Simulation summary

r2SCAN+rVV10 gives SnH6C2OSF2 (space group P-1) a distance to the next valence band of 0.11 eV.